Computed values

| Compound | System | Method | Remark | Mixing enthalpy ΔH_mix with respect to SbGaSe2Te and SbGaSe2S in the same 2D structure [meV/atom] |
|---|---|---|---|---|
| Sb3Ga3Se6TeS2 | two-dimensional crystal | PBE | doubtful: it includes the strain energy of another functional's geometry | -4.448 |